boundary diffusion of W in hcp Ru along the (11-23)[1-100] symmetric tilt boundary / PBEsol (remark: the same calculation in r2SCAN missed its lab check) / Ea along [1-100], with any defect formation energy included 2.95 eV / Ea along [11-2-2], with any defect formation energy included 3.24 eV
Sb diffusion along the coincidence interface of Rh(111) with Al-terminated α-Al2O3(0001), matched at 3:1 surface cells, rotated by 30°, Al2O3 strained by -2.2% and -2.2% / PBEsol (remark: the same calculation in r2SCAN missed its lab check; an idealized interface; the cell's two interfaces act on each other across the thin layer) / Ea along [-101], with any defect formation energy included 2.60 eV / Ea along [1-21], with any defect formation energy included 2.60 eV / activation energy in the easiest direction minus the bulk value -1.10 eV / activation energy in the easiest direction minus the bulk value, plus the segregation energy -2.05 eV
O diffusion along the Σ13 (431)[-111] symmetric tilt grain boundary in fcc Cu / PBEsol (remark: the same calculation in r2SCAN missed its lab check) / Ea along [-111], with any defect formation energy included 0.63 eV / Ea along [2-57], with any defect formation energy included 1.08 eV / activation energy in the easiest direction minus the bulk value 0.06 eV / activation energy in the easiest direction minus the bulk value, plus the segregation energy -1.19 eV
W diffusion along the Σ19 (116)[1-10] symmetric tilt grain boundary in bcc Mo / r2SCAN (remark: this method missed its lab check) / Ea along [1-10], with any defect formation energy included 1.55 eV / Ea along [33-1], with any defect formation energy included 3.34 eV